DFT results

Compound, Symmetry, Theory, Remark, Result
WAlB, Cmcm, r²SCAN + Boltzmann transport, this method missed its lab check, phonon-limited resistivity at 295 K (along a) 11.8 μΩ cm; phonon-limited resistivity at 295 K (along b) 56.0 μΩ cm; phonon-limited resistivity at 295 K (along c) 20.2 μΩ cm; phonon-limited resistivity at 295 K (averaged over directions) 19.7 μΩ cm
ScRu3C, Pm-3m, r²SCAN + Boltzmann transport, this method missed its lab check, phonon-limited resistivity at 295 K 12.9 μΩ cm; phonon-limited resistivity at 373 K 17.2 μΩ cm; phonon-limited resistivity at 673 K 34.3 μΩ cm
Co2Si2Zr, "I4/mmm, tetragonal", r²SCAN + Boltzmann transport, this method missed its lab check, phonon-limited resistivity at 295 K (along a) 17.4 μΩ cm; phonon-limited resistivity at 295 K (along c) 7.42 μΩ cm; phonon-limited resistivity at 295 K (averaged over directions) 12.0 μΩ cm
Ga2La, "P6/mmm, hexagonal", PBEsol + Boltzmann transport with electron-phonon scattering, the same calculation in r2SCAN missed its lab check; the lattice has imaginary phonons at 295 K in one or more functionals; the phonons aren't converged, "phonon-limited resistivity at 295 K (along a) 46.2 μΩ cm; phonon-limited resistivity at 295 K (along c) 100 μΩ cm; phonon-limited resistivity at 295 K (from the conductivity's mean over directions) 56.3 μΩ cm; electron mean free path at 295 K, as ρλ over the phonon-limited resistivity 2.94 nm"
D022 VNi3, I4/mmm, PBEsol + Boltzmann transport with electron-phonon scattering, the same calculation in r2SCAN missed its lab check, "phonon-limited resistivity at 295 K (along a) 13.9 μΩ cm; phonon-limited resistivity at 295 K (along c) 13.3 μΩ cm; phonon-limited resistivity at 295 K (from the conductivity's mean over directions) 13.7 μΩ cm; electron mean free path at 295 K, as ρλ over the phonon-limited resistivity 8.47 nm"
AgAuZn2, "Fm-3m, cubic", r²SCAN + Boltzmann transport with electron-phonon scattering, this method missed its lab check, "phonon-limited resistivity at 295 K 6.49 μΩ cm; electron mean free path at 295 K, as ρλ over the phonon-limited resistivity 13.1 nm"
hcp osmium, -, r²SCAN + Boltzmann transport with electron-phonon scattering, -, "phonon-limited resistivity at 295 K (along a) 8.42 μΩ cm; phonon-limited resistivity at 295 K (along c) 5.64 μΩ cm; phonon-limited resistivity at 295 K (from the conductivity's mean over directions) 7.23 μΩ cm; electron mean free path at 295 K, as ρλ over the phonon-limited resistivity 7.73 nm"
hexagonal close-packed elemental lead, -, PBEsol + Boltzmann transport, the phonons aren't converged; the lattice has imaginary phonons at 295 K in one or more functionals; the mean free path is too short for Boltzmann transport to be reliable, phonon-limited resistivity at 295 K (along a) 15.3 μΩ cm; phonon-limited resistivity at 295 K (along c) 13.1 μΩ cm; phonon-limited resistivity at 295 K (averaged over directions) 14.5 μΩ cm
AuCu3-type In3Y, -, r²SCAN with spin–orbit coupling + Boltzmann transport, the same calculation in r2SCAN missed its lab check, phonon-limited resistivity at 295 K 14.2 μΩ cm; phonon-limited resistivity at 373 K 17.7 μΩ cm; phonon-limited resistivity at 673 K 31.1 μΩ cm
gamma-titanium monohydride, "P4_2/mmc, tetragonal", RPBE + Boltzmann transport with electron-phonon scattering, the same calculation in r2SCAN missed its lab check; the lattice has imaginary phonons at 295 K in one or more functionals, "phonon-limited resistivity at 295 K (along a) 60.9 μΩ cm; phonon-limited resistivity at 295 K (along c) 20.4 μΩ cm; phonon-limited resistivity at 295 K (from the conductivity's mean over directions) 36.7 μΩ cm; electron mean free path at 295 K, as ρλ over the phonon-limited resistivity 3.91 nm"
V3B4, Immm, PBEsol + Boltzmann transport, the same calculation in r2SCAN missed its lab check, phonon-limited resistivity at 295 K (along a) 7.77 μΩ cm; phonon-limited resistivity at 295 K (along b) 9.93 μΩ cm; phonon-limited resistivity at 295 K (along c) 9.54 μΩ cm; phonon-limited resistivity at 295 K (averaged over directions) 8.97 μΩ cm
B2 CuPd, "Pm-3m, cubic", r²SCAN with spin–orbit coupling + Boltzmann transport, the same calculation in r2SCAN missed its lab check, phonon-limited resistivity at 295 K 3.91 μΩ cm; phonon-limited resistivity at 373 K 4.75 μΩ cm; phonon-limited resistivity at 673 K 7.49 μΩ cm